DFT results

formula, method, remark, valence band offset (film relative to the substrate) [eV], conduction band offset (film relative to the substrate) [eV]
BP(110) on a Hf2N2S(0001) substrate, r2SCAN+rVV10 with HSE06 band edges, -, 0.91, 1.11
LaP(100) on a SiO2(001) (I-42d) substrate, r2SCAN+rVV10 with HSE06 band edges, -, 4.31, -3.44
P63/mmc MoTe2(0001) on I-42d MgSiAs2(100), r2SCAN+rVV10 with HSE06 band edges, -, 0.07, -0.48
"GaSb(110) on an AlInAs2(112) [zincblende (110)] substrate, lattice match 2", r2SCAN+rVV10 with HSE06 band edges, not checked against measurements, 0.87, 0.08
hexagonal BN(0001) on a TiS2(0001) substrate, r2SCAN+rVV10 with HSE06 band edges, -, -0.64, 4.26
cubic CdSe(110) on a RbTbS2(10-14) substrate, r2SCAN+rVV10 with HSE06 band edges, 4f levels left out, 0.12, -1.62
SnO2(110) on a Ca5P3O12F(11-20) substrate, r2SCAN+rVV10 with HSE06 band edges, -, 0.37, -4.33
SiGe(110) on a CuBr(110) substrate, r2SCAN+rVV10 with dielectric-dependent hybrid r2SCAN band edges, not checked against measurements, 0.97, -0.70
CaPtO3(110) on a GdAlO3(100) substrate, r2SCAN+rVV10 with HSE06 band edges, 4f levels left out, 0.94, -2.78
Zn3P2(101) on an AlGaN2(010) [wurtzite (10-10)] substrate, r2SCAN+rVV10 with HSE06 band edges, -, 2.41, -0.80
I-42d CuGaTe2(110) on I-42d CdSnAs2(110), HSE06, not checked against measurements, 0.21, 1.23
Sc4C3(110) on a rhombohedral BaTiO3(11-20) substrate, r2SCAN+rVV10 with HSE06 band edges, -, 3.83, 1.13